Relaxed structures from a DFT study of these cases:
- methoxo(methyl)bis(methylcyclopentadienyl)hafnium adsorbed on a full inhibitor layer of butanethiol (bound by BuSH → C4H9S* + ½ H2; 6.1 per nm²) on bare W(110)
- the reaction Hf(MeCp)2Me(OMe) → C14H19HfO* + H* (by C-H scission; Hf(MeCp)2Me(OMe) = methoxo(methyl)bis(methylcyclopentadienyl)hafnium) at a full inhibitor layer of butanethiol (bound by BuSH → C4H9S* + ½ H2; 6.1 per nm²) on bare W(110)
- the reaction Hf(MeCp)2Me(OMe) → Hf(MeCp)2(OMe)* + Me* (Hf(MeCp)2Me(OMe) = methoxo(methyl)bis(methylcyclopentadienyl)hafnium) at a full inhibitor layer of butanethiol (bound by BuSH → C4H9S* + ½ H2; 6.1 per nm²) on bare W(110)
- the reaction [C4H9S]* + Hf(MeCp)2Me(OMe) → Me* + [C4H9S]Hf(MeCp)2(OMe) (Hf(MeCp)2Me(OMe) = methoxo(methyl)bis(methylcyclopentadienyl)hafnium) at a full inhibitor layer of butanethiol (bound by BuSH → C4H9S* + ½ H2; 6.1 per nm²) on bare W(110)
- methoxo(methyl)bis(methylcyclopentadienyl)hafnium adsorbed on a full inhibitor layer of butanethiol (bound by BuSH → C4H9S* + ½ H2; 6.1 per nm²), less one molecule per cell, on bare W(110)
- the reaction Hf(MeCp)2Me(OMe) → C14H19HfO* + H* (by C-H scission; Hf(MeCp)2Me(OMe) = methoxo(methyl)bis(methylcyclopentadienyl)hafnium) at a full inhibitor layer of butanethiol (bound by BuSH → C4H9S* + ½ H2; 6.1 per nm²), less one molecule per cell, on bare W(110)
- the reaction [C4H9S]* + Hf(MeCp)2Me(OMe) → Me* + [C4H9S]Hf(MeCp)2(OMe) (Hf(MeCp)2Me(OMe) = methoxo(methyl)bis(methylcyclopentadienyl)hafnium) at a full inhibitor layer of butanethiol (bound by BuSH → C4H9S* + ½ H2; 6.1 per nm²), less one molecule per cell, on bare W(110)
- the reaction Hf(MeCp)2Me(OMe) → Hf(MeCp)2(OMe)* + Me* (Hf(MeCp)2Me(OMe) = methoxo(methyl)bis(methylcyclopentadienyl)hafnium) at a full inhibitor layer of butanethiol (bound by BuSH → C4H9S* + ½ H2; 6.1 per nm²), less one molecule per cell, on bare W(110)

They can include metastable forms and reference structures, such as a clean host or a free molecule. Learned potentials proposed many of the starting structures, and made any amorphous part.

A slab (C50H101HfOS9W84), relaxed in r2SCAN+rVV10 with the first 42 atoms held:
246
Lattice="12.9382 0 0 -5.9863 11.47 0 0 0 35" pbc="T T F"
W 3.862 0.273 6
W 11.586 0.819 6
W 6.373 1.365 6
W 1.159 1.912 6
W 8.883 2.458 6
W 3.669 3.004 6
W -1.545 3.55 6
W 6.179 4.096 6
W 0.965 4.643 6
W 8.69 5.189 6
W 3.476 5.735 6
W -1.738 6.281 6
W 5.986 6.827 6
W 0.772 7.374 6
W 8.497 7.92 6
W 3.283 8.466 6
W -1.931 9.012 6
W 5.793 9.558 6
W 0.579 10.104 6
W -4.635 10.651 6
W 3.09 11.197 6
W 0 0 8.235
W 7.724 0.546 8.235
W 2.51 1.092 8.235
W 10.235 1.639 8.235
W 5.021 2.185 8.235
W -0.193 2.731 8.235
W 7.531 3.277 8.235
W 2.317 3.823 8.235
W 10.042 4.37 8.235
W 4.828 4.916 8.235
W -0.386 5.462 8.235
W 7.338 6.008 8.235
W 2.124 6.554 8.235
W -3.09 7.101 8.235
W 4.635 7.647 8.235
W -0.579 8.193 8.235
W 7.145 8.739 8.235
W 1.931 9.285 8.235
W -3.283 9.832 8.235
W 4.441 10.378 8.235
W -0.772 10.924 8.235
W 3.857 0.275 10.449
W 3.684 2.997 10.444
W -4.624 10.652 10.445
W 11.59 0.819 10.485
W 6.383 1.353 10.453
W 1.165 1.913 10.494
W 8.878 2.466 10.45
W -1.545 3.557 10.5
W 6.171 4.102 10.459
W 0.972 4.639 10.491
W 8.691 5.186 10.458
W 3.472 5.739 10.505
W -1.75 6.287 10.452
W 5.987 6.83 10.477
W 0.752 7.361 10.484
W 8.488 7.92 10.454
W 3.275 8.448 10.473
W -1.925 9.011 10.451
W 5.792 9.561 10.495
W 0.577 10.097 10.465
W 3.103 11.205 10.49
W 7.713 0.55 12.618
W 2.517 1.099 12.622
W 5.019 2.167 12.639
W -0.205 2.712 12.614
W 7.524 3.266 12.631
W 10.038 4.368 12.628
W 4.852 4.898 12.626
W -3.099 7.097 12.623
W -0.593 8.204 12.634
W 7.159 8.745 12.611
W -3.28 9.822 12.632
W 4.39 10.288 12.63
W -0.79 10.925 12.642
W 2.349 3.782 12.741
W 7.339 5.994 12.659
W 2.117 6.603 12.678
W 1.886 9.288 12.665
W 10.199 1.636 12.772
W -0.431 5.48 12.777
W 4.636 7.61 12.803
W -5.965 11.435 12.756
S 11.247 0.224 14.436
S 0.669 4.112 14.45
S 9.065 3.059 14.522
S -1.568 6.88 14.518
S 6.576 7.364 14.533
S 0.792 10.628 14.482
S -4.132 11.098 14.521
S 4.247 3.435 14.558
S 3.331 6.795 14.758
H 3.752 0.527 15.704
H 6.871 1.234 15.721
H 2.486 8.891 15.703
H 6.254 3.977 15.769
H 9.146 5.095 15.818
H 8.449 8.203 15.802
H -1.391 8.923 15.795
C 7.27 0.238 15.939
H 8.362 0.284 15.923
H 10.669 4.193 15.947
C 2.689 0.495 15.961
H 2.31 1.521 15.972
C 5.199 4.144 16.007
C 9.579 4.107 15.996
H 4.996 5.217 16.003
C -1.034 7.908 15.995
H 0.06 7.917 15.986
C 3.215 8.144 16.027
C 7.373 8.19 16.003
H 4.201 8.618 16.025
H 7.012 9.222 16.001
C 11.662 0.819 16.147
H -0.187 0.899 16.141
H 11.24 1.824 16.184
C 1.016 4.696 16.186
H 2.094 4.868 16.191
H 0.513 5.662 16.247
H 1.064 2.785 17.172
H 7.43 6.438 17.245
H -2.71 7.326 17.196
H -3.162 10.209 17.187
H 5.592 10.414 17.2
H -0.352 11.097 17.184
C 0.744 11.127 17.23
H 4.089 11.311 17.225
H 5.065 2.433 17.303
H 9.458 2.439 17.35
H 8 3.396 17.259
H 3.659 3.474 17.344
C 4.756 3.485 17.298
C 9.093 3.471 17.285
H -0.495 3.583 17.25
C 0.585 3.763 17.294
C -1.615 7.32 17.266
H 5.917 7.315 17.315
C 7.006 7.45 17.275
H 1.068 10.084 17.327
C -3.578 11.222 17.252
C 5.176 11.423 17.283
H -1.33 6.264 17.35
C 2.894 7.546 17.389
H -4.661 11.091 17.376
H 3.42 6.588 17.498
H 1.826 7.303 17.45
H 4.055 0.572 18.37
H 6.817 1.477 18.38
H -1.455 9.118 18.444
H 2.823 9.434 18.432
C 7.18 0.446 18.457
C 2.97 0.472 18.474
H 8.273 0.52 18.454
H 2.584 1.496 18.495
C 5.295 4.2 18.534
C 9.528 4.243 18.528
H 6.387 4.268 18.472
H 10.622 4.329 18.535
H 4.938 5.237 18.528
H 9.15 5.27 18.468
C -1.177 8.061 18.525
C 7.469 8.176 18.533
H 8.553 8.327 18.489
H 4.367 8.624 18.513
H 7.036 9.183 18.546
C 11.559 0.581 18.619
H -0.082 8.048 18.591
C 3.286 8.449 18.552
H -0.288 0.682 18.653
H 11.171 1.606 18.653
C 0.959 4.347 18.658
H 2.034 4.563 18.669
H 0.462 5.318 18.782
H 1.08 2.453 19.71
H -2.873 7.474 19.744
C 0.604 3.43 19.82
C 4.889 3.523 19.837
H 7.969 3.498 19.85
C 9.058 3.59 19.823
H 7.53 6.434 19.831
C 7.09 7.436 19.81
C -1.781 7.455 19.785
H -2.935 10.222 19.792
C -3.347 11.235 19.781
H -0.365 11.226 19.803
C 0.726 11.292 19.763
C 5.09 11.285 19.843
H 5.265 2.496 19.883
H 9.472 2.583 19.931
H -0.475 3.262 19.875
H 3.8 3.474 19.932
H -1.48 6.408 19.896
H 6.006 7.313 19.882
C 2.905 7.859 19.904
H 1.115 10.276 19.87
H 5.503 10.273 19.87
H -4.429 11.145 19.922
H 4 11.192 19.85
H 3.363 6.875 20.048
H 1.822 7.725 19.976
H 3.044 0.3 20.644
H 7.042 0.4 20.63
H 5.275 4.06 20.706
H 9.36 4.171 20.699
H -1.473 7.988 20.687
H 7.426 7.967 20.703
H 3.218 8.5 20.732
H 11.375 0.321 20.764
H 0.921 3.854 20.773
H 0.394 6.633 21.53
H -1.5 4.756 21.825
H -3.424 9.137 21.812
H 9.272 6.431 21.887
H 0.452 9.03 21.902
H -0.94 10.125 21.985
C 0.22 6.042 22.418
C -0.788 5.062 22.576
C -0.238 9.538 22.591
H -4.871 9.545 22.733
C -3.83 9.219 22.821
C 9.275 6.63 22.949
H 0.347 10.238 23.2
H -3.277 9.998 23.345
H 3.017 6.659 23.428
O -0.914 8.637 23.399
C -3.743 7.916 23.542
H 1.94 8.05 23.5
C 0.948 6.145 23.627
H 9.321 4.589 23.848
C -0.682 4.544 23.89
C 2.108 7.048 23.895
C 9.286 5.658 23.986
Hf -1.453 6.915 24.089
H -1.301 3.775 24.326
C 0.38 5.218 24.533
C -3.705 7.734 24.938
H 2.296 7.134 24.965
C 9.282 6.34 25.214
H 0.703 5.066 25.552
H -3.703 8.524 25.674
H 9.322 5.892 26.195
C -0.872 7.291 26.234
H 0.195 7.528 26.308
H -1.422 8.15 26.629
H -1.06 6.452 26.911

A slab (C50H101HfOS9W84), relaxed in r2SCAN+rVV10 with the first 42 atoms held:
246
Lattice="12.9382 0 0 -5.9863 11.47 0 0 0 35" pbc="T T F"
W 3.862 0.273 6
W 11.586 0.819 6
W 6.373 1.365 6
W 1.159 1.912 6
W 8.883 2.458 6
W 3.669 3.004 6
W -1.545 3.55 6
W 6.179 4.096 6
W 0.965 4.643 6
W 8.69 5.189 6
W 3.476 5.735 6
W -1.738 6.281 6
W 5.986 6.827 6
W 0.772 7.374 6
W 8.497 7.92 6
W 3.283 8.466 6
W -1.931 9.012 6
W 5.793 9.558 6
W 0.579 10.104 6
W -4.635 10.651 6
W 3.09 11.197 6
W 0 0 8.235
W 7.724 0.546 8.235
W 2.51 1.092 8.235
W 10.235 1.639 8.235
W 5.021 2.185 8.235
W -0.193 2.731 8.235
W 7.531 3.277 8.235
W 2.317 3.823 8.235
W 10.042 4.37 8.235
W 4.828 4.916 8.235
W -0.386 5.462 8.235
W 7.338 6.008 8.235
W 2.124 6.554 8.235
W -3.09 7.101 8.235
W 4.635 7.647 8.235
W -0.579 8.193 8.235
W 7.145 8.739 8.235
W 1.931 9.285 8.235
W -3.283 9.832 8.235
W 4.441 10.378 8.235
W -0.772 10.924 8.235
W 3.857 0.275 10.45
W 8.878 2.466 10.45
W 3.684 2.997 10.444
W -4.625 10.651 10.445
W 11.589 0.819 10.483
W 6.383 1.354 10.453
W 1.165 1.912 10.494
W -1.545 3.557 10.5
W 6.171 4.101 10.458
W 0.972 4.639 10.492
W 8.692 5.186 10.458
W 3.472 5.739 10.504
W -1.75 6.287 10.452
W 5.988 6.829 10.477
W 0.752 7.362 10.483
W 8.49 7.92 10.454
W 3.276 8.448 10.473
W -1.925 9.011 10.451
W 5.793 9.561 10.495
W 0.577 10.098 10.464
W 3.103 11.205 10.49
W 7.712 0.549 12.619
W 2.514 1.098 12.623
W 5.018 2.167 12.638
W -0.206 2.709 12.61
W 7.524 3.266 12.63
W 10.039 4.367 12.629
W 4.851 4.898 12.626
W -3.099 7.097 12.623
W -0.592 8.204 12.635
W 7.16 8.746 12.611
W -3.279 9.82 12.63
W 4.389 10.286 12.627
W -0.79 10.927 12.64
W 2.346 3.786 12.739
W 7.341 5.993 12.658
W 2.118 6.605 12.675
W 1.886 9.289 12.664
W 10.199 1.635 12.77
W -0.427 5.478 12.776
W 4.637 7.61 12.806
W -5.966 11.436 12.755
S 11.245 0.225 14.435
S 9.06 3.054 14.523
S 0.664 4.106 14.45
S -1.566 6.876 14.518
S 6.573 7.363 14.528
S 0.788 10.618 14.482
S -4.14 11.089 14.519
S 4.242 3.432 14.557
S 3.33 6.794 14.757
H 3.73 0.564 15.696
H 6.895 1.227 15.716
H 2.483 8.892 15.694
H 6.253 3.977 15.762
H 9.114 5.093 15.814
H 8.437 8.197 15.81
H -1.396 8.915 15.803
C 7.272 0.224 15.94
H 8.365 0.249 15.934
H 10.652 4.217 15.943
C 2.669 0.498 15.959
H 2.259 1.512 15.982
C 5.198 4.14 16.006
C 9.564 4.112 15.994
H 4.992 5.212 16.006
C -1.03 7.902 15.996
H 0.064 7.92 15.98
C 3.214 8.149 16.021
C 7.36 8.188 16.002
H 4.199 8.625 16.015
H 7.003 9.222 15.995
C 11.684 0.832 16.138
H -0.165 0.9 16.12
H 11.273 1.843 16.17
C 1.031 4.706 16.18
H 2.116 4.834 16.185
H 0.568 5.693 16.22
H 0.996 2.81 17.194
H 7.388 6.437 17.245
H -2.694 7.305 17.208
H -3.107 10.213 17.178
H 5.594 10.43 17.194
H -0.372 11.121 17.173
C 0.723 11.129 17.228
C -3.568 11.207 17.245
H 4.107 11.354 17.236
H 5.077 2.426 17.298
H 8.001 3.368 17.258
H 3.666 3.46 17.349
C 4.763 3.477 17.297
C 9.092 3.472 17.286
H -0.529 3.674 17.253
C 0.558 3.809 17.3
H -1.305 6.251 17.345
C -1.598 7.305 17.268
H 5.889 7.338 17.314
C 6.98 7.456 17.274
H 1.025 10.08 17.331
C 5.198 11.447 17.282
H 9.484 2.451 17.361
H 1.827 7.311 17.447
C 2.894 7.558 17.386
H -4.645 11.026 17.362
H 3.425 6.603 17.503
H 4.02 0.625 18.376
H 6.814 1.478 18.379
H -1.429 9.102 18.446
H 2.813 9.455 18.415
C 7.163 0.442 18.458
C 2.94 0.474 18.474
H 8.258 0.501 18.461
H 2.507 1.48 18.498
C 5.305 4.192 18.532
H 6.397 4.257 18.468
C 9.502 4.266 18.524
H 10.591 4.396 18.525
H 4.949 5.229 18.526
H 9.084 5.277 18.461
C -1.153 8.044 18.526
C 7.455 8.174 18.531
H 8.543 8.302 18.49
C 3.28 8.472 18.543
H 4.36 8.651 18.505
H 7.044 9.191 18.54
C 11.605 0.595 18.615
H -0.239 0.663 18.643
H -0.058 8.028 18.587
H 11.247 1.63 18.65
C 0.949 4.396 18.658
H 2.032 4.573 18.67
H 0.487 5.385 18.769
H 1.008 2.513 19.732
C 0.56 3.505 19.829
C 4.899 3.516 19.837
C 9.066 3.602 19.825
H 7.477 6.438 19.838
C -1.753 7.442 19.79
C 7.057 7.448 19.809
H -2.846 7.463 19.752
H -2.893 10.223 19.784
C -3.352 11.216 19.775
H -0.399 11.244 19.795
H 4.028 11.246 19.849
C 0.693 11.294 19.762
C 5.12 11.311 19.84
H 5.273 2.49 19.884
H 9.528 2.617 19.94
H -0.524 3.369 19.879
H 3.811 3.471 19.933
H 7.983 3.459 19.855
H -1.454 6.396 19.906
H 5.97 7.348 19.879
C 2.901 7.893 19.9
H 1.067 10.272 19.871
H 5.507 10.289 19.867
H -4.428 11.076 19.909
H 3.356 6.909 20.05
H 1.817 7.763 19.979
H 3.01 0.294 20.643
H 7.012 0.397 20.631
H 5.288 4.054 20.705
H 9.342 4.204 20.695
H -1.443 7.979 20.69
H 7.4 7.977 20.701
H 3.221 8.54 20.72
H 11.419 0.339 20.76
H 0.884 3.929 20.78
H 0.37 6.57 21.615
H -3.431 9.166 21.805
H 9.277 6.459 21.85
H -1.512 4.683 21.953
H 0.468 8.999 21.982
H -0.879 10.153 22.037
C 0.184 6.013 22.522
C -0.818 5.03 22.704
C -0.222 9.527 22.655
H -4.904 9.568 22.688
C -3.866 9.239 22.802
C 9.242 6.649 22.914
H 2.242 7.702 23.091
H -3.327 10.014 23.348
H 0.374 10.19 23.294
O -0.962 8.643 23.425
C -3.8 7.931 23.514
C 0.888 6.176 23.738
H 9.268 4.601 23.797
C 9.222 5.669 23.942
C -0.728 4.568 24.039
C 2.021 7.118 23.985
Hf -1.527 6.935 24.128
H 2.927 6.573 24.259
H -1.347 3.811 24.496
C 0.313 5.282 24.674
H 1.801 7.816 24.796
C -3.807 7.736 24.91
C 9.175 6.34 25.175
H 0.619 5.171 25.703
H -3.835 8.52 25.652
H 9.185 5.884 26.153
C -1.021 7.36 26.285
H 0.047 7.567 26.412
H -1.564 8.247 26.627
H -1.272 6.547 26.973

A slab (C46H92HfOS8W84), relaxed in r2SCAN+rVV10 with the first 42 atoms held:
232
Lattice="12.9382 0 0 -5.9863 11.47 0 0 0 32.5" pbc="T T F"
W 3.862 0.273 6
W 11.586 0.819 6
W 6.373 1.365 6
W 1.159 1.912 6
W 8.883 2.458 6
W 3.669 3.004 6
W -1.545 3.55 6
W 6.179 4.096 6
W 0.965 4.643 6
W 8.69 5.189 6
W 3.476 5.735 6
W -1.738 6.281 6
W 5.986 6.827 6
W 0.772 7.374 6
W 8.497 7.92 6
W 3.283 8.466 6
W -1.931 9.012 6
W 5.793 9.558 6
W 0.579 10.104 6
W -4.635 10.651 6
W 3.09 11.197 6
W 0 0 8.235
W 7.724 0.546 8.235
W 2.51 1.092 8.235
W 10.235 1.639 8.235
W 5.021 2.185 8.235
W -0.193 2.731 8.235
W 7.531 3.277 8.235
W 2.317 3.823 8.235
W 10.042 4.37 8.235
W 4.828 4.916 8.235
W -0.386 5.462 8.235
W 7.338 6.008 8.235
W 2.124 6.554 8.235
W -3.09 7.101 8.235
W 4.635 7.647 8.235
W -0.579 8.193 8.235
W 7.145 8.739 8.235
W 1.931 9.285 8.235
W -3.283 9.832 8.235
W 4.441 10.378 8.235
W -0.772 10.924 8.235
W 3.857 0.275 10.454
W 11.584 0.814 10.485
W 6.376 1.357 10.458
W 1.166 1.913 10.489
W 8.883 2.464 10.465
W 3.682 3.003 10.456
W -1.548 3.557 10.49
W 6.17 4.101 10.459
W 0.958 4.629 10.482
W 8.693 5.185 10.454
W 3.465 5.728 10.496
W -1.745 6.292 10.456
W 5.982 6.825 10.465
W 0.77 7.361 10.496
W 8.487 7.919 10.458
W 3.279 8.46 10.453
W -1.923 9.006 10.46
W 5.8 9.566 10.486
W 0.579 10.1 10.465
W -4.629 10.653 10.465
W 3.094 11.206 10.486
W 7.711 0.553 12.618
W 2.515 1.085 12.62
W 5.017 2.17 12.644
W -0.227 2.675 12.606
W 7.51 3.269 12.641
W 10.031 4.368 12.622
W 4.825 4.928 12.647
W 7.337 5.993 12.645
W 2.165 6.621 12.616
W -3.102 7.09 12.642
W -0.568 8.195 12.649
W 7.158 8.731 12.614
W -3.281 9.811 12.643
W 4.416 10.335 12.625
W -0.785 10.916 12.644
W 4.632 7.627 12.686
W 1.915 9.273 12.685
W 10.208 1.626 12.773
W 2.339 3.803 12.771
W -0.413 5.469 12.768
W 6.955 11.441 12.773
S 0.583 4.008 14.412
S 11.176 0.138 14.523
S 9.05 3.125 14.536
S 4.126 3.457 14.531
S -1.555 6.884 14.522
S 6.376 7.262 14.489
S 0.781 10.653 14.487
S -4.11 11.124 14.543
H 8.289 8.166 15.634
H 3.803 0.466 15.75
H 6.609 1.251 15.705
H 4.572 8.949 15.741
H 3.101 9.853 15.746
H 5.898 4.536 15.771
H 8.864 5.187 15.768
H -1.444 8.941 15.781
C 7.13 0.318 15.942
H 8.205 0.514 15.938
H 4.36 5.409 15.938
C 7.228 8.166 15.9
H 6.87 9.197 15.884
C 2.734 0.506 15.979
H 2.419 1.553 15.964
C 9.392 4.255 15.991
C 4.83 4.424 15.982
H 10.465 4.46 15.993
C -1.058 7.939 15.993
H 0.034 7.974 15.983
C 0.631 4.097 16.259
C 4.035 9.72 16.301
C 4.822 11.009 16.275
H 1.692 4.139 16.515
H 0.169 5.055 16.511
H 0.378 1.987 16.581
H -1.117 2.888 16.58
H 10.278 0.372 16.747
H 5.805 10.92 16.749
C -0.074 2.927 16.915
H 1.985 8.085 17.047
H 3.46 7.14 17.09
H 7.835 3.446 17.228
H 7.38 6.466 17.199
H -2.713 7.305 17.201
C 6.953 7.476 17.219
H -3.256 10.24 17.233
H -0.414 11.005 17.188
C 0.672 11.152 17.232
H 9.354 2.58 17.334
H 5.045 2.717 17.267
C 8.923 3.588 17.269
C 4.564 3.703 17.288
C -1.619 7.356 17.274
H 1.105 10.151 17.329
C -3.618 11.275 17.271
H 3.49 3.508 17.395
H -1.282 6.319 17.393
H 5.873 7.343 17.352
H -4.711 11.205 17.351
C 2.903 7.918 17.618
C 3.722 9.201 17.701
H 4.655 9.017 18.245
H -4.348 8.42 18.255
H 3.179 9.962 18.276
H 4.005 0.601 18.424
H 6.557 1.499 18.388
C -0.016 3.025 18.439
H 6.126 4.665 18.42
H 8.916 5.399 18.428
C 7.517 8.259 18.401
H -1.56 9.19 18.397
H 7.071 9.261 18.41
C 2.917 0.506 18.51
C 7.018 0.508 18.463
H 8.101 0.689 18.467
H 2.533 1.531 18.537
C 9.302 4.377 18.517
C 5.047 4.493 18.503
H 4.584 5.487 18.49
C -1.215 8.157 18.508
H 10.392 4.477 18.555
H 2.624 7.535 18.602
H -0.121 8.211 18.558
H -0.299 0.91 18.826
H 11.148 1.843 18.83
H 1.031 3.057 18.761
H -0.454 3.979 18.757
C -0.736 1.869 19.118
C 7.27 7.573 19.736
H 7.709 3.646 19.803
C 8.799 3.737 19.803
C 4.725 3.8 19.821
H 7.771 6.603 19.788
H -2.854 7.495 19.766
C -1.764 7.559 19.796
H -3.037 10.24 19.818
H -0.465 11.115 19.775
C -3.431 11.26 19.806
C 0.612 11.302 19.76
H 9.212 2.732 19.929
H 5.184 2.808 19.87
H 3.645 3.665 19.936
H 6.205 7.387 19.885
H 1.115 10.337 19.882
H -4.516 11.193 19.931
H -1.381 6.547 19.952
H -0.692 1.934 20.207
H 5.452 9.695 20.165
H 3.366 11.378 20.313
H 4.125 7.51 20.35
H 1.388 6.39 20.497
H 6.847 0.434 20.637
H 7.63 8.181 20.57
H 2.957 0.313 20.677
H 9.084 4.324 20.679
H 5.078 4.38 20.676
H -1.488 8.158 20.667
H 1.118 8.111 20.76
C 5.218 10.342 20.995
C 4.126 11.24 21.068
C 1.359 7.171 21.262
C 3.938 7.404 21.409
H 0.538 6.939 21.941
C 2.658 7.236 21.995
H -0.155 10.053 22.184
C 5.946 10.446 22.201
C 10.157 0.437 22.317
H 5.985 7.393 22.302
H 8.219 1.343 22.358
C 4.917 7.328 22.438
H 6.831 9.885 22.465
H 9.556 2.479 22.559
O 1.832 10.066 22.702
C 9.203 1.474 22.808
Hf 3.672 9.463 22.788
C 0.498 9.861 23.044
C 5.295 11.402 23.016
C 2.85 7.122 23.388
H 0.314 8.837 23.393
C 4.242 7.168 23.661
H 0.207 10.547 23.848
H 9.087 1.423 23.891
H 11.584 0.229 24.008
H 2.064 7.02 24.123
H 4.696 7.101 24.637
C 3.844 9.782 25.013
H 3.578 10.815 25.262
H 4.837 9.596 25.435
H 3.143 9.129 25.543

A slab (C46H92HfOS8W84), relaxed in r2SCAN+rVV10 with the first 42 atoms held:
232
Lattice="12.9382 0 0 -5.9863 11.47 0 0 0 32.5" pbc="T T F"
W 3.862 0.273 6
W 11.586 0.819 6
W 6.373 1.365 6
W 1.159 1.912 6
W 8.883 2.458 6
W 3.669 3.004 6
W -1.545 3.55 6
W 6.179 4.096 6
W 0.965 4.643 6
W 8.69 5.189 6
W 3.476 5.735 6
W -1.738 6.281 6
W 5.986 6.827 6
W 0.772 7.374 6
W 8.497 7.92 6
W 3.283 8.466 6
W -1.931 9.012 6
W 5.793 9.558 6
W 0.579 10.104 6
W -4.635 10.651 6
W 3.09 11.197 6
W 0 0 8.235
W 7.724 0.546 8.235
W 2.51 1.092 8.235
W 10.235 1.639 8.235
W 5.021 2.185 8.235
W -0.193 2.731 8.235
W 7.531 3.277 8.235
W 2.317 3.823 8.235
W 10.042 4.37 8.235
W 4.828 4.916 8.235
W -0.386 5.462 8.235
W 7.338 6.008 8.235
W 2.124 6.554 8.235
W -3.09 7.101 8.235
W 4.635 7.647 8.235
W -0.579 8.193 8.235
W 7.145 8.739 8.235
W 1.931 9.285 8.235
W -3.283 9.832 8.235
W 4.441 10.378 8.235
W -0.772 10.924 8.235
W 3.857 0.275 10.454
W 11.584 0.814 10.486
W 6.376 1.357 10.459
W 1.167 1.913 10.49
W 8.883 2.464 10.465
W 3.682 3.003 10.456
W -1.547 3.558 10.491
W 6.17 4.102 10.459
W 0.958 4.629 10.482
W 8.693 5.185 10.454
W 3.465 5.728 10.497
W -1.745 6.292 10.455
W 5.982 6.825 10.465
W 0.77 7.361 10.497
W 8.487 7.92 10.458
W 3.279 8.459 10.453
W -1.923 9.007 10.46
W 5.8 9.566 10.486
W 0.58 10.1 10.465
W -4.629 10.654 10.465
W 3.094 11.207 10.486
W 7.71 0.552 12.617
W 2.515 1.085 12.62
W 5.017 2.17 12.643
W -0.227 2.675 12.607
W 7.51 3.27 12.64
W 10.032 4.368 12.621
W 4.827 4.929 12.647
W 7.338 5.994 12.646
W 2.165 6.621 12.616
W -3.103 7.091 12.641
W -0.567 8.197 12.648
W 7.158 8.73 12.614
W -3.28 9.812 12.643
W 4.415 10.334 12.624
W -0.785 10.917 12.645
W 4.632 7.627 12.687
W 1.915 9.273 12.687
W 10.207 1.628 12.773
W 2.341 3.802 12.771
W -0.415 5.471 12.768
W 6.957 11.441 12.773
S 0.586 4.016 14.409
S 11.176 0.138 14.52
S 9.051 3.123 14.534
S 4.124 3.456 14.529
S -1.554 6.883 14.521
S 6.372 7.258 14.488
S 0.78 10.652 14.489
S -4.112 11.121 14.542
H 8.284 8.164 15.634
H 3.798 0.472 15.75
H 6.619 1.259 15.692
H 5.884 4.55 15.773
H 8.88 5.192 15.76
H -1.404 8.941 15.775
H 4.573 8.958 15.751
H 3.101 9.862 15.761
C 7.138 0.327 15.934
H 8.213 0.52 15.926
H 4.336 5.405 15.943
C 7.222 8.165 15.898
H 6.865 9.197 15.88
C 2.728 0.508 15.978
H 2.409 1.553 15.96
C 9.405 4.258 15.982
C 4.817 4.425 15.983
H 10.479 4.459 15.977
C -1.04 7.931 15.99
H 0.053 7.944 15.982
C 0.646 4.138 16.254
C 4.038 9.731 16.312
C 4.826 11.019 16.279
H 1.709 4.194 16.502
H 0.177 5.096 16.492
H 0.414 2.031 16.612
H -1.089 2.918 16.601
H 10.284 0.386 16.746
H 5.81 10.933 16.75
C -0.046 2.973 16.932
H 3.467 7.155 17.105
H 1.99 8.097 17.084
H 7.855 3.446 17.223
H 7.368 6.467 17.199
H -2.709 7.336 17.198
C 6.944 7.478 17.219
H -3.254 10.244 17.234
H -0.406 11.033 17.194
C 0.681 11.174 17.232
H 9.381 2.595 17.339
H 5.045 2.713 17.258
C 8.941 3.598 17.265
C 4.56 3.697 17.287
H 5.863 7.348 17.35
C -1.615 7.364 17.272
H 1.11 10.172 17.336
H -4.715 11.2 17.348
C -3.623 11.276 17.27
H 3.487 3.497 17.399
H -1.299 6.321 17.396
C 2.915 7.931 17.642
C 3.733 9.216 17.715
H -4.356 8.417 18.256
H 4.67 9.035 18.255
H 3.193 9.978 18.291
H 3.99 0.624 18.421
H 6.583 1.533 18.37
H 6.126 4.656 18.415
H 8.914 5.418 18.408
C 7.509 8.26 18.4
H -1.527 9.201 18.39
H 7.066 9.264 18.408
C 2.904 0.512 18.51
C 7.038 0.54 18.454
H 8.122 0.714 18.452
H 2.504 1.531 18.541
C 0.015 3.094 18.453
C 9.309 4.401 18.507
C 5.047 4.483 18.503
H 10.398 4.511 18.549
H 4.583 5.476 18.496
C -1.197 8.162 18.503
H 2.65 7.545 18.629
H -0.103 8.201 18.553
H 1.063 3.144 18.772
H -0.434 4.047 18.759
H -0.238 0.982 18.87
H 11.195 1.894 18.859
C -0.689 1.938 19.148
C 7.258 7.576 19.736
H 7.72 3.658 19.79
C 4.733 3.783 19.819
C 8.808 3.765 19.796
H 7.754 6.604 19.789
H -2.844 7.52 19.763
C -1.754 7.577 19.794
H -3.019 10.241 19.81
H -0.445 11.171 19.782
C -3.429 11.255 19.804
C 0.633 11.351 19.76
H 5.192 2.791 19.86
H 9.235 2.768 19.933
H 3.655 3.649 19.94
H 6.191 7.395 19.886
H 1.13 10.385 19.889
H -4.512 11.172 19.932
H -1.377 6.563 19.959
H -0.648 2.018 20.236
H 5.463 9.748 20.164
H 3.399 11.459 20.313
H 4.118 7.591 20.407
H 6.876 0.491 20.629
H 7.62 8.183 20.569
H 2.954 0.311 20.675
H 5.093 4.359 20.674
H 9.078 4.364 20.669
H 1.304 6.41 20.738
H -1.475 8.18 20.661
H 1.21 8.168 20.706
C 5.249 10.412 20.986
C 4.17 11.325 21.059
C 1.36 7.308 21.362
C 3.943 7.502 21.469
H 0.529 7.276 22.064
C 2.67 7.367 22.076
H -0.072 9.977 22.159
C 5.997 10.527 22.18
C 10.229 0.543 22.295
H 6.002 7.478 22.335
H 8.295 1.457 22.37
H 6.878 9.96 22.44
H 9.641 2.594 22.495
C 4.935 7.429 22.486
O 1.885 10.214 22.736
C 9.294 1.598 22.784
Hf 3.717 9.587 22.816
C 11.358 0.037 22.985
C 0.543 10.048 23.064
C 2.878 7.272 23.468
H 0.189 10.907 23.644
C 4.274 7.3 23.721
H 0.375 9.144 23.664
H 9.212 1.579 23.872
H 11.678 0.346 23.968
H 2.1 7.2 24.215
H 4.74 7.246 24.691
C 3.927 9.943 25.033
H 3.68 10.984 25.268
H 4.924 9.751 25.442
H 3.225 9.31 25.587
